Computed values

Crystal; Space group; Case; Method; HSE06 chain binding energy without vdW correction [meV/Å]
Si2Te3; C2/c; scheme: MBD, parts: chains; the tool for HSE06 with many-body dispersion; -10